Calculations on trigonal Al1 O6 Te1 Y1 (P312) (temperature: 300) with DFT (r2SCAN) yield a lattice thermal conductivity in its best direction at 300 K by the Boltzmann equation in r2SCAN of 13.43 W/(m K), a mean lattice thermal conductivity with one isotope of each element at 300 K by the Boltzmann equation in r2SCAN of 12.68 W/(m K), a share of the heat-carrying phonons' scattering that is by four-phonon collisions at 300 K by the Boltzmann equation in r2SCAN of 2.4 %, a free path beyond which half of the heat is carried at 300 K by the Boltzmann equation in r2SCAN of 46.0 nm, a lattice thermal conductivity along a at 300 K by the Boltzmann equation in r2SCAN of 13.43 W/(m K) and a lattice thermal conductivity along b at 300 K by the Boltzmann equation in r2SCAN of 13.43 W/(m K).

With DFT (r2SCAN), we obtain for triclinic Li1 Mo1 O2 (P1̄) a lattice thermal conductivity in its best direction at 300 K by the Boltzmann equation in r2SCAN of 9.58 W/(m K).

Calculations on tetragonal O4 Sn3 (P4₂/mbc) (temperature: 300) with DFT (r2SCAN) yield a lattice thermal conductivity in its best direction at 300 K by the Boltzmann equation in r2SCAN of 10.67 W/(m K), a mean lattice thermal conductivity with one isotope of each element at 300 K by the Boltzmann equation in r2SCAN of 7.23 W/(m K), a share of the heat-carrying phonons' scattering that is by four-phonon collisions at 300 K by the Boltzmann equation in r2SCAN of 7.3 %, a free path beyond which half of the heat is carried at 300 K by the Boltzmann equation in r2SCAN of 89.7 nm, a lattice thermal conductivity along a at 300 K by the Boltzmann equation in r2SCAN of 5.33 W/(m K) and a lattice thermal conductivity along b at 300 K by the Boltzmann equation in r2SCAN of 5.33 W/(m K).

With DFT (r2SCAN), we obtain for orthorhombic ordered Mg₀.₅Zn₀.₅O (Pmc2₁) (temperature: 300) a lattice thermal conductivity in its best direction at 300 K by the Boltzmann equation in r2SCAN of 38.80 W/(m K), a mean lattice thermal conductivity with one isotope of each element at 300 K by the Boltzmann equation in r2SCAN of 35.56 W/(m K), a share of the heat-carrying phonons' scattering that is by four-phonon collisions at 300 K by the Boltzmann equation in r2SCAN of 6.1 %, a free path beyond which half of the heat is carried at 300 K by the Boltzmann equation in r2SCAN of 113.3 nm, a lattice thermal conductivity along a at 300 K by the Boltzmann equation in r2SCAN of 38.80 W/(m K) and a lattice thermal conductivity along b at 300 K by the Boltzmann equation in r2SCAN of 28.15 W/(m K).

With DFT (r2SCAN), we obtain for orthorhombic Ge2 Mg1 O5 (Pmma) (temperature: 300) a lattice thermal conductivity in its best direction at 300 K by the Boltzmann equation in r2SCAN of 27.34 W/(m K), a mean lattice thermal conductivity with one isotope of each element at 300 K by the Boltzmann equation in r2SCAN of 14.87 W/(m K), a share of the heat-carrying phonons' scattering that is by four-phonon collisions at 300 K by the Boltzmann equation in r2SCAN of 7.8 %, a free path beyond which half of the heat is carried at 300 K by the Boltzmann equation in r2SCAN of 32.4 nm, a lattice thermal conductivity along a at 300 K by the Boltzmann equation in r2SCAN of 8.77 W/(m K) and a lattice thermal conductivity along b at 300 K by the Boltzmann equation in r2SCAN of 27.34 W/(m K).

With DFT (r2SCAN), we obtain for MgTeO4 (Cmmm) (temperature: 300, grain: 20) a lattice thermal conductivity in its best direction at 300 K by the Boltzmann equation in r2SCAN of 49.93 W/(m K), a mean lattice thermal conductivity with one isotope of each element at 300 K by the Boltzmann equation in r2SCAN of 31.26 W/(m K), a share of the heat-carrying phonons' scattering that is by four-phonon collisions at 300 K by the Boltzmann equation in r2SCAN of 5.0 %, a free path beyond which half of the heat is carried at 300 K by the Boltzmann equation in r2SCAN of 62.8 nm, a lattice thermal conductivity along a at 300 K by the Boltzmann equation in r2SCAN of 29.94 W/(m K) and a lattice thermal conductivity along b at 300 K by the Boltzmann equation in r2SCAN of 11.01 W/(m K).

With r²SCAN+rVV10, we obtain for triclinic S2 Se16 (P1̄) a lattice thermal conductivity in its best direction at 300 K by the Boltzmann equation in r2SCAN of 1.05 W/(m K).

Calculations on rhombohedral Cd1 Ge6 Te7 (R3) (temperature: 300) with r²SCAN+rVV10 yield a lattice thermal conductivity in its best direction at 300 K by the Boltzmann equation in r2SCAN of 1.04 W/(m K), a mean lattice thermal conductivity with one isotope of each element at 300 K by the Boltzmann equation in r2SCAN of 0.92 W/(m K), a share of the heat-carrying phonons' scattering that is by four-phonon collisions at 300 K by the Boltzmann equation in r2SCAN of 16.0 %, a free path beyond which half of the heat is carried at 300 K by the Boltzmann equation in r2SCAN of 9.0 nm, a lattice thermal conductivity along a at 300 K by the Boltzmann equation in r2SCAN of 1.04 W/(m K) and a lattice thermal conductivity along b at 300 K by the Boltzmann equation in r2SCAN of 1.04 W/(m K).